DFT results

DFT (r2SCAN) run on Co2AuTe4 [I41/amd], Se substituting for Te, 1 in 16 finished: electronic DOS in a window of about ±0.4 eV centered on the Fermi energy = 0.346 states/eV per atom